First-principles data

* BaGd2O4 (Cmcm, No. 63): PBE V/N 16.7 Å^3/atom
* ZnBe2N2 (R-3m, No. 166): r2SCAN V/N 8.9 Å^3/atom
* MnIr2Al4 (R-3m): r2SCAN V/N 14.9 Å^3/atom
* Ni5V2O10F2 (C2): r2SCAN+rVV10 V/N 10.6 Å^3/atom